Calculated properties

Task: estimate the DFT (r2SCAN) result for the point defect K_Y in rhombohedral FOY (remark: this charge state isn't settled).
Answer: net atomic charge of K from Bader analysis, defect charge state +3 0.87 e

Q: What does r²SCAN+rVV10 give for interstitial K in Al4Sb3As [P-43m] (an ordered alloy)?
A: The net atomic charge of K from Bader analysis, defect charge state +1 is 0.60 e.